First-principles data

Calculations on a surface Ru atom (bonded to 9 Ru, and to Cl and W of the adsorbate; 0.1 Å above the adsorbate-free surface's top heavy atom; one of 2 alike) beside reacted WCl5 (split into Cl3W (on Ru) and 2 × Cl (on Ru)) on bare Ru(0001) (coverage 0.99 per nm²) with PBEsol ΔSCF on r2SCAN+rVV10 geometries (remark: its lab check passed, but had no case like this; other products may be lower) yield a binding energy of the Ru 3d5/2 photoemission line (zero at the Fermi level, calibrated using one measured line) of 279.72 eV and a Ru 3d5/2 core-level shift with respect to the substrate line of -0.27 eV.
Calculations on a C atom (bonded to F and 2 C, and to Zn of the surface) of intact adsorbed hexafluorobutadiene on bare amorphous InGaZnO4 (coverage 0.86 per nm²) with r2SCAN on r2SCAN+rVV10 geometries (remark: one small patch, and a learned potential made the glass; a bond of the surface opens) yield an atoms-in-molecules (AIM) charge on C in the ground state of 0.20 e, a q_Bader(C) with the core hole (hole charge included) of -0.51 e and a Bader electrons gained by the adsorbate upon core-hole creation (overestimates the charge transfer) of 0.54.
With r2SCAN+rVV10, we obtain for the ligand transfer F* + SiCl2(CH3)2 → Cl* + SiFCl(CH3)2, which hands Cl to a top Si atom (originally bonded to 3 O and 1 F) on amorphous SiO2 with 4.1 F/nm² (surface unit cell of 1.45 nm²) (remark: this method missed its lab check on barriers; one patch of a glass that a learned potential made) an activation energy from the adsorbed state of 1.89 eV, a transition state energy with respect to the separated reactants of 1.34 eV, a barrier for the reverse step, starting from the adsorbed products of 1.52 eV and an effective activation energy Ea,eff (largest uphill climb from any state to a later one, desorption included) of 1.89 eV.
With transition-state theory on HSE06-D3(BJ)//r2SCAN+rVV10 with a ωB97M-V cluster correction, we obtain for the etch step (*Ge)(*Si)(*SiCl)SiCl + HCl(g) → (*Si)(*SiCl)SiCl2 + *GeH (HCl breaking the Si-Ge back bond; Ge in place of one of the site's Si neighbours) on Cl-terminated Si(100)-(2×1) (one Cl per dimer atom) (1.18 nm² supercell) (remark: r2SCAN+rVV10 missed its lab check on barriers) a base-10 logarithm of the reaction rate in s⁻¹ per unoccupied site, starting from the gaseous reactant at 1 Torr and 25 °C of -25.8, a base-10 logarithm of the reaction rate in s⁻¹ per unoccupied site, starting from the gaseous reactant at 1 Torr and 250 °C of -13.5, a base-10 logarithm of the reaction rate in s⁻¹ per unoccupied site, starting from the gaseous reactant at 1 Torr and 600 °C of -6.8 and a decadic logarithm of the barrier-crossing rate constant in s⁻¹ from the adsorbed state at 25 °C of -19.5.